First-principles data

Au4Ag2CdSn2 (Cm) by r²SCAN+SOC (remark: doubtful: it includes the strain energy of another functional's geometry) -> mixing energy relative to Au4Ag2Cd3 and Au4Ag2Sn3 in the C2/m structure 6.436 meV per atom